| crystal | symmetry | case | functional | remark | highest phonon wavenumber at q = 0 (without LO–TO splitting) [cm-1] |
|---|---|---|---|---|---|
| SrSe₃ | P4̄2₁m | - | PET-OMat-S (machine-learned potential) | without LO-TO splitting | 242 |
| LuRb₃Cl₆ | R3̄ | - | DFT (PBEsol) | without LO-TO splitting | 268 |
| hcp Ir | - | biaxially strained by +1.2% in the (112̄0) plane | PET-OMat-S (machine-learned potential) | without LO-TO splitting | 180 |
| AlIn₅As₆ | P3m1 | - | PET-MAD-S 1.6+D3(BJ) (machine-learned potential) | without LO-TO splitting | 369 |
| Ru₂Ti₂C₃N | Cmmm | - | PET-MAD-S 1.6 (machine-learned potential) | without LO-TO splitting | 701 |
| Sn₂AsI | R3̄m | lattice fixed to that of Pb₂AsI | PET-OMAD-S (machine-learned potential) | without LO-TO splitting | 113 |
| Al₂Ni | Cmmm | - | SevenNet-l3i5 (machine-learned potential) | without LO-TO splitting | 413 |
| InGa3P2Sb2 | P-4m2 | - | r2SCAN meta-GGA | without LO-TO splitting | 328 |